With harmonic transition-state theory on rev-vdW-DF2, we obtain for the reaction Ru(cymene)(tmm)* → Ru(cymene)* + tmm* on Ru(0001) precovered with 10.1 H per nm² (1.59 nm² cell, cymene: p-cymene, tmm: trimethylenemethane) (remark: this method missed its lab check on clean surfaces' barriers; the search may have missed a lower arrangement of the layer; the path may rise further; any barrier to entering the layer is left out; only an estimate, as no saddle converged; may be too fast, as any rise to the separated fragments isn't counted) a log10 of the probability of reaction per impinging gas molecule at 300 °C, provided the layer does not block it of 0.0.
Calculations on the elementary step RhCl(PF₃)₂* → RhCl(PF₃)* + PF₃* on Rh(111) at an Cl precoverage of 2.5 nm⁻² (surface cell area 1.57 nm²) with harmonic transition-state theory on r²SCAN+rVV10//rev-vdW-DF2 (remark: the same calculation in rev-vdW-DF2 missed its lab check on clean surfaces' barriers; no saddle, as the path falls straight to the products; the slab's lower magnetic state isn't used; may be too fast, as any rise to the separated fragments isn't counted) yield a log10 of the probability of reaction per impinging gas molecule at 300 °C, provided the layer does not block it of 0.0.
Calculations on the reaction Cu(acac)2* → Cu(acac)* + acac* on Al-terminated θ-CuAl2(001) precovered with 15.9 Al per nm² (1.83 nm² cell, acac: acetylacetonate) with harmonic transition-state theory on RPBE//rev-vdW-DF2 (remark: the saddle is mainly another motion than the bond's breaking; may be too fast, as any rise to the separated fragments isn't counted) yield a log10 of the reactive sticking coefficient at 300 °C of 0.0.
Calculations on the surface reaction SiCl₄_ad → SiCl₃_ad + Cl_ad on Si-terminated MoSi₂(112) (tetragonal phase) in the presence of 7.3 coadsorbed N per nm² (surface cell area 1.24 nm²) with harmonic transition-state theory on RPBE//rev-vdW-DF2 (remark: the layer has a lower arrangement that the search missed; the surface itself rearranges; may include a further rebuilding of the surface) yield a log10 of the probability of reaction per impinging gas molecule at 300 °C, provided the layer does not block it of -15.4.
Calculations on the bond-breaking step H₂O* → OH* + H* on oxygen-precovered molybdenum (110), 15.2 O nm⁻² (surface cell area 1.12 nm²) with harmonic transition-state theory on r²SCAN+rVV10//rev-vdW-DF2 (remark: the same calculation in rev-vdW-DF2 missed its lab check on clean surfaces' barriers; the barrier may be too high, as the path starts above the reactants' lowest state; the surface itself rearranges; the layer rearranges into a higher form than its reference, and a lower one may exist) yield a log10 of the probability of reaction per impinging gas molecule at 300 °C, provided the layer does not block it of -32.3.
With harmonic transition-state theory on optB88-vdW//rev-vdW-DF2, we obtain for H transfer to the surface, SiH₃OC(CH₃)(CHC(CH₃)(O))* → SiH₂OC(CH₃)(CHC(CH₃)(O))* + H*, on Ir(211) (remark: the same calculation in rev-vdW-DF2 missed its lab check on barriers; it probably has a faster way to split; the saddle is mainly another motion than the bond's breaking) a log10 of the reactive sticking coefficient at 300 °C of 0.0.